formula & space group & case & method & calculated electronic band gap [eV] & measured \\
\hline
La$_2$NSeF(110) & C2/m & 15.1 Å thin film & HISS & 3.4 & - \\
CdHgSe2 & Cm & - & mBEEF & 0.2 & - \\
2H-WSe2 & P63/mmc & - & HSE06+D3(BJ) & 1.5 & band gap = 1.2 eV (layer-type) \\
Zr2InN & R-3m & - & r2SCAN & 0.0 & - \\
AgCd2AlS4 & I-42m & (100) surface, 11.5 Å film & PBEsol & 1.3 & - \\
Pt$_4$Ag(0001) & R-3m & 11.6 Å thin film & HSE06 & 0.0 & - \\
Nb2Sn3S6Se4 & Cm & - & HISS & 0.5 & - \\
SnGeSe$_4$ & P2$_1$/m & two-dimensional structure, 2L & r2SCAN+D3(BJ) & 0.4 & - \\